First-principles data

crystal, functional, remark, n-type barrier height [eV], p-type barrier height [eV]
monolayer SnSe on NbS2, r²SCAN+rVV10 with HSE06 band edges, "this method failed a lab check: a barrier's change between two contacts, against spectra", 1.539, 0.006